Calculated properties

Compound & Symmetry & Functional & Energy of the lowest-lying other polymorph found by crystal structure prediction with respect to the given structure [meV atom⁻¹] \\
\hline
Zr2AgB3 & R-3m & a search for other structures (r2SCAN, from learned potentials' guesses) & 248 \\